Compound & Space group & Functional & Remark & Result \\
\hline
CuNb2O6 & Pbcn & r2SCAN+U & without scattering by spins & lattice thermal conductivity along the a axis at 300 K from the Boltzmann transport equation with r2SCAN+U 3.32 W/m-K; b-axis κL at 300 K from the phonon BTE with r2SCAN+U 5.13 W/m-K; κL along c at 300 K (r2SCAN+U, phonon BTE) 4.95 W/m-K; r2SCAN+U Boltzmann-transport lattice thermal conductivity κl along the highest-κ direction at 300 K 5.13 W/m-K; orientation-averaged κph at 300 K with all elements monoisotopic (Boltzmann transport, r2SCAN with a Hubbard U correction) 4.50 W/m-K \\
MgFeTi4O10 & #38 & r2SCAN+U & without scattering by spins & lattice thermal conductivity along the a axis at 300 K from the Boltzmann transport equation with r2SCAN+U 6.80 W/m-K; b-axis κL at 300 K from the phonon BTE with r2SCAN+U 8.20 W/m-K; κL along c at 300 K (r2SCAN+U, phonon BTE) 7.81 W/m-K; r2SCAN+U Boltzmann-transport lattice thermal conductivity κl along the highest-κ direction at 300 K 8.20 W/m-K; orientation-averaged κph at 300 K with all elements monoisotopic (Boltzmann transport, r2SCAN with a Hubbard U correction) 7.62 W/m-K \\
Ca6YMn(BO3)6 & #2 & r2SCAN+U & without scattering by spins & lattice thermal conductivity along the a axis at 300 K from the Boltzmann transport equation with r2SCAN+U 1.19 W/m-K; b-axis κL at 300 K from the phonon BTE with r2SCAN+U 1.28 W/m-K; κL along c at 300 K (r2SCAN+U, phonon BTE) 1.15 W/m-K; r2SCAN+U Boltzmann-transport lattice thermal conductivity κl along the highest-κ direction at 300 K 1.41 W/m-K; orientation-averaged κph at 300 K with all elements monoisotopic (Boltzmann transport, r2SCAN with a Hubbard U correction) 1.26 W/m-K \\
Sr2Pb2CuFeO6 & Pnc2 & r2SCAN+U & without scattering by spins & lattice thermal conductivity along the a axis at 300 K from the Boltzmann transport equation with r2SCAN+U 1.36 W/m-K; b-axis κL at 300 K from the phonon BTE with r2SCAN+U 1.87 W/m-K; κL along c at 300 K (r2SCAN+U, phonon BTE) 2.08 W/m-K; r2SCAN+U Boltzmann-transport lattice thermal conductivity κl along the highest-κ direction at 300 K 2.08 W/m-K; orientation-averaged κph at 300 K with all elements monoisotopic (Boltzmann transport, r2SCAN with a Hubbard U correction) 1.78 W/m-K \\
BaMn2O(AsO4)2 & C2 & r2SCAN+U & without scattering by spins & lattice thermal conductivity along the a axis at 300 K from the Boltzmann transport equation with r2SCAN+U 3.81 W/m-K; b-axis κL at 300 K from the phonon BTE with r2SCAN+U 2.60 W/m-K; κL along c at 300 K (r2SCAN+U, phonon BTE) 2.02 W/m-K; r2SCAN+U Boltzmann-transport lattice thermal conductivity κl along the highest-κ direction at 300 K 3.83 W/m-K; orientation-averaged κph at 300 K with all elements monoisotopic (Boltzmann transport, r2SCAN with a Hubbard U correction) 2.81 W/m-K \\
Li3CuFe2O6 & C2/m & r2SCAN+U & without scattering by spins & lattice thermal conductivity along the a axis at 300 K from the Boltzmann transport equation with r2SCAN+U 6.69 W/m-K; b-axis κL at 300 K from the phonon BTE with r2SCAN+U 11.46 W/m-K; κL along c at 300 K (r2SCAN+U, phonon BTE) 5.86 W/m-K; r2SCAN+U Boltzmann-transport lattice thermal conductivity κl along the highest-κ direction at 300 K 11.46 W/m-K; orientation-averaged κph at 300 K with all elements monoisotopic (Boltzmann transport, r2SCAN with a Hubbard U correction) 8.45 W/m-K \\
NiV2O6 & P-1 & r2SCAN+U & without scattering by spins & lattice thermal conductivity along the a axis at 300 K from the Boltzmann transport equation with r2SCAN+U 6.27 W/m-K; b-axis κL at 300 K from the phonon BTE with r2SCAN+U 5.48 W/m-K; κL along c at 300 K (r2SCAN+U, phonon BTE) 5.91 W/m-K; r2SCAN+U Boltzmann-transport lattice thermal conductivity κl along the highest-κ direction at 300 K 6.86 W/m-K; orientation-averaged κph at 300 K with all elements monoisotopic (Boltzmann transport, r2SCAN with a Hubbard U correction) 5.84 W/m-K \\
AuVO4 & #2 & r2SCAN+U & - & lattice thermal conductivity along the a axis at 300 K from the Boltzmann transport equation with r2SCAN+U 8.13 W/m-K; b-axis κL at 300 K from the phonon BTE with r2SCAN+U 9.76 W/m-K; κL along c at 300 K (r2SCAN+U, phonon BTE) 8.65 W/m-K; r2SCAN+U Boltzmann-transport lattice thermal conductivity κl along the highest-κ direction at 300 K 13.09 W/m-K; thermal-conductivity-weighted median phonon mean free path Λ50 at 300 K (Boltzmann transport, r2SCAN with Hubbard U) 64.1 nm; orientation-averaged κph at 300 K with all elements monoisotopic (Boltzmann transport, r2SCAN with a Hubbard U correction) 9.70 W/m-K \\